Calculated properties

VH2 on Si(001); DFT-r2SCAN; interfacial energy γ 1.33 J m-2
TiPt3 on SiGe(001); DFT-r2SCAN; interfacial energy γ -0.25 J m-2
interface between ZrOs2 and SiGe (110); DFT-r2SCAN; interfacial energy γ 0.33 J m-2
Ca on CdSe(0001); DFT-r2SCAN; interfacial energy γ -4.30 J m-2